{"formula": "reaction HfHCp(NH)* → HfH(NH)* + (Cp)* on Hf/N-terminated HfN(100)", "xc": "optB88-vdW//rev-vdW-DF2", "remark": "this method puts whole depositions too far uphill", "Δ_rE for separately adsorbed species [eV]": 0.90}
{"formula": "reaction Rh(C2H4)2(acac)* → Rh(CH3C(O)CHC(CH2)O)(C2H4)2* + H* on Rh(100)", "case": "acac: acetylacetonate", "xc": "rev-vdW-DF2", "remark": "this method puts whole depositions too far uphill", "Δ_rE for separately adsorbed species [eV]": -0.50}
{"formula": "dissociation of adsorbed CoCl2 into adsorbed CoCl and Cl on Al/Co-terminated CoAl(110) with 14.3 preadsorbed Al atoms per nm²", "case": "surface cell area 0.91 nm²", "xc": "RPBE//rev-vdW-DF2", "remark": "this method puts whole depositions too far uphill; an adsorbed state may be short-lived; it may split as it lands; the surface itself rearranges", "Δ_rE for separately adsorbed species [eV]": -0.18}
{"formula": "hydroxylated cubic bixbyite In2O3(111) with 3.4 bridging OH groups per nm²", "case": "reaction O-H* + O-In(NMe2)2* → (O)2In(NMe2)* + HNMe2 (later ligand exchange; following O-H* + In(NMe2)3 → O-In(NMe2)2* + HNMe2; the grafted In is bonded to two O of the surface), 1.78 nm² surface cell", "xc": "RPBE//r2SCAN+rVV10", "remark": "not checked against measurements", "energy change of reaction to the separated products at the most favorable site identified [eV]": 0.08, "reaction energy with products still adsorbed [eV]": -0.07}